Calculated properties

At the r²SCAN level, ZnGaBi (F-43m) shows a Fermi-level density of states of 0.050 per eV per atom.

According to r²SCAN, L11 NiCu has a Fermi-level density of states of 0.58 per eV per atom.

At the r²SCAN level, Mg3Co3Si8 (F-43m) shows a Fermi-level density of states of 0.40 per eV per atom.

According to r²SCAN+rVV10, NbS2 (P1) has a Fermi-level density of states of 0.49 per eV per atom.

At the r²SCAN level, USbS (P4/nmm) shows a Fermi-level density of states of 0.50 per eV per atom.

According to r²SCAN, BaAg2In (R-3m) has a Fermi-level density of states of 0.50 per eV per atom.

According to r²SCAN, Ca4IrZn3 (Pmm2) has a Fermi-level density of states of 0.58 per eV per atom.

At the r²SCAN level, Mg5In2Sn (I4/mmm) shows a Fermi-level density of states of 0.38 per eV per atom.